[r²SCAN+rVV10] glassy SiO2 of low density, one Xe atom, at one cell's bottleneck, in a ring of 10 Si and 10 O atoms, centred 2.04 Å from the nearest atom of the undisturbed glass, closest contact Xe to O 2.93 Å, at the transition state (remark: the glass is a bond-switching model): atoms-in-molecules (AIM) charge on xenon = 0.05 e, largest atomic displacement u_max (glass atoms only) = 1.74 angstrom, deformation energy of the glass = 1.04 eV, strain energy remaining after removal of the gas = 0.31 eV
[r²SCAN+rVV10] organosilicate glass (SiCOH) with 25% of its bridges as Si-CH2-Si (Si32C16O48H32 model), one Xe atom, at one cell's bottleneck, in a ring of 8 Si, 2 C and 6 O atoms, centred 1.61 Å from the nearest atom of the undisturbed glass, closest contact Xe to O 2.93 Å, at the transition state (remark: the glass is a bond-switching model): atoms-in-molecules (AIM) charge on xenon = 0.05 e, largest atomic displacement u_max (glass atoms only) = 1.54 angstrom, deformation energy of the glass = 0.88 eV
[r²SCAN+rVV10] a-SiC:H with 42 at.% H (modeled as Si40C44H60), one Xe atom, at one cell's bottleneck, centred 1.59 Å from the nearest atom of the undisturbed glass, closest contact Xe to H 2.15 Å, at the transition state (remark: the glass is a bond-switching model): atoms-in-molecules (AIM) charge on xenon = 0.04 e, largest atomic displacement u_max (glass atoms only) = 1.40 angstrom, deformation energy of the glass = 1.22 eV
[r²SCAN+rVV10] hydrogenated a-SiCN containing 21 atom % H (Si46N32C26H28 supercell), one Xe atom, at one cell's bottleneck, in a ring of 6 Si, 3 C and 3 N atoms, centred 1 Å from the nearest atom of the undisturbed glass, closest contact Xe to H 2.07 Å, at the transition state (remark: the glass is a bond-switching model): atoms-in-molecules (AIM) charge on xenon = 0.03 e, largest atomic displacement u_max (glass atoms only) = 3.00 angstrom, deformation energy of the glass = 4.02 eV
[r²SCAN+rVV10] phosphosilicate glass (P/Si molar ratio 0.125, simulated as Si32P4O74), one Xe atom, at one cell's bottleneck, in a ring of 9 Si, 1 P and 10 O atoms, centred 2.3 Å from the nearest atom of the undisturbed glass, closest contact Xe to O 2.79 Å, at the transition state (remark: the glass is a bond-switching model): atoms-in-molecules (AIM) charge on xenon = 0.07 e, largest atomic displacement u_max (glass atoms only) = 0.84 angstrom, deformation energy of the glass = 1.26 eV
[r²SCAN+rVV10] Si27C18O45H54 supercell representing low-k OSG (SiCOH) with 2 terminal methyls per 3 Si, one Xe atom, at one cell's bottleneck, centred 2.39 Å from the nearest atom of the undisturbed glass, closest contact Xe to H 2.91 Å, at the transition state (remark: the glass is a bond-switching model): atoms-in-molecules (AIM) charge on xenon = 0.04 e, largest atomic displacement u_max (glass atoms only) = 1.37 angstrom, deformation energy of the glass = 0.39 eV
[r²SCAN+rVV10] amorphous SiOCN containing 11 atomic percent hydrogen (modeled as Si40O40N18C10H14), one Xe atom, at one cell's lowest site, centred 2.91 Å from the nearest atom of the undisturbed glass, closest contact Xe to H 2.91 Å, at rest (remark: the glass is a bond-switching model): atoms-in-molecules (AIM) charge on xenon = 0.04 e, largest atomic displacement u_max (glass atoms only) = 0.02 angstrom, deformation energy of the glass = 0.00 eV
[r²SCAN+rVV10] SiO2 glass with six Si atoms per OH group (represented by Si36O75H6), one Xe atom, at one cell's lowest site, centred 2.97 Å from the nearest atom of the undisturbed glass, closest contact Xe to O 3.22 Å, at rest (remark: the glass is a bond-switching model): atoms-in-molecules (AIM) charge on xenon = 0.05 e, largest atomic displacement u_max (glass atoms only) = 0.28 angstrom, deformation energy of the glass = 0.09 eV
[r²SCAN+rVV10] Si28B6P4O75 model of BPSG with three B and two P for every 14 Si, one Xe atom, at one cell's lowest site, centred 2.95 Å from the nearest atom of the undisturbed glass, closest contact Xe to O 3.20 Å, at rest (remark: the glass is a bond-switching model): atoms-in-molecules (AIM) charge on xenon = 0.05 e, largest atomic displacement u_max (glass atoms only) = 0.26 angstrom, deformation energy of the glass = 0.08 eV
[r²SCAN+rVV10] amorphous fluorinated silicon oxide (SiOF) with 7 at.% fluorine (simulation cell Si36F8O68), one Xe atom, at one cell's bottleneck, in a ring of 11 Si and 11 O atoms, centred 1.55 Å from the nearest atom of the undisturbed glass, closest contact Xe to F 2.80 Å, at the transition state (remark: the glass is a bond-switching model): atoms-in-molecules (AIM) charge on xenon = 0.08 e, largest atomic displacement u_max (glass atoms only) = 1.26 angstrom, deformation energy of the glass = 1.20 eV
[r²SCAN on r²SCAN+rVV10 geometries] TiN(111), with a full layer of O in the places of the next N, and H on one O in three, Xe atom (no bond to the surface) of reacted XeF2 (split into Xe (with no bond to the surface) and 2 × F (on Ti)), coverage 1.08 per nm² (remark: an idealized termination; other products may be lower): ground-state Bader charge of Xe = 0.03 e
[r²SCAN+rVV10] hydrogen-free silicon oxycarbide glass with 9 atomic percent carbon (simulated as Si42C10O64), one Xe atom, at one cell's lowest site, centred 3.46 Å from the nearest atom of the undisturbed glass, closest contact Xe to O 3.49 Å, at rest (remark: the glass is a bond-switching model): atoms-in-molecules (AIM) charge on xenon = 0.04 e, largest atomic displacement u_max (glass atoms only) = 0.03 angstrom, deformation energy of the glass = 0.00 eV